DFT results

According to PBEsol at r2SCAN's lattice, the (O_As + O_As) complex in zinc blende GaAs (C2v-symmetric defect, net charge +2) has a mean O–Ga distance over 3 neighbors of the other O of the defect pair in a 64-site cell with one k-point of 2.005 angstrom and an average O–Ga bond length over 3 bonds to one of the defect's two O atoms in a 64-site supercell with one k-point of 2.005 angstrom.